Q: What does r2SCAN give for La<sub>3</sub>Pd<sub>7</sub>B<sub>2</sub> [R-3m]?
A: The field gradient Vzz (B) is -0.19 ×10²¹ V/m², the field gradient's asymmetry (B) is 0.00, the quadrupole coupling size (B) is 0.182 MHz and the highest NQR line (B) is 0.091 MHz.

Q: What does r2SCAN+rVV10 give for Rb<sub>2</sub>LiCaI<sub>5</sub> [Cmc2<sub>1</sub>]?
A: The nearest neighbours (Li–I) is 2.66 Å, the nearest neighbours (Ca–I) is 3.07 Å and the nearest neighbours (Rb–I) is 3.55 Å.

Task: estimate the r2SCAN result for TlMgF5 [C2/c].
Answer: electron density of states mass 0.63 m_e, effective density of conduction states at 300 K 1.3e+19 per cm³, distance to the next conduction band 1.76 eV, hole mass 10 m_e, hole density of states mass 19 m_e and effective density of valence states at 300 K 2.1e+21 per cm³

Task: estimate the HSE06 result for LiAl<sub>5</sub>S<sub>8</sub> [F-43m].
Answer: calculated least direct gap 3.15 eV and calculated band gap with spin-orbit coupling 3.11 eV

Task: estimate the r2SCAN result for W<sub>3</sub>Cr<sub>4</sub> [I4/mmm].
Answer: volume 14 Å³ per atom

Task: estimate the r2SCAN result for BaZnBe<sub>2</sub>O<sub>4</sub> [P-62c].
Answer: distance to the next valence band 0.00 eV

Q: What does r2SCAN+rVV10 give for NaCaRhCl6 [P-31c]?
A: The hole mass (in the ab plane) is 6.2 m_e and the hole mass (along c) is 3.9 m_e.

Q: What does r2SCAN give for PuAsOSe<sub>2</sub> [Pccm]?
A: The electrons per atom (filled shells, Pu 6d) is 1.4, the band centre from the Fermi level (filled shells, Pu 6d) is -4.58 eV, the electrons per atom (filled shells, Pu 5f) is 5.1, the band centre from the Fermi level (filled shells, Pu 5f) is -1.48 eV, the electrons per atom (filled shells, As 4s) is 1.8 and the band centre from the Fermi level (filled shells, As 4s) is -10.96 eV.